Simulation summary

DFT-HSE06 gives a vacancy of Hf next to a vacancy of O in HfO2 in Pca21 (remark: the host may rearrange around v_Hf–v_O(+2); a lower state of v_Hf–v_O(+2) may be missing; v_Hf(0) can rearrange into a lower defect; the host may rearrange around v_Hf(0); v_Hf can rearrange into a lower defect) a binding energy for (Vac_Hf–Vac_O)^{2+} formed from Vac_Hf^{0} + Vac_O^{2+} (isolated defects minus complex) of 1.53 eV.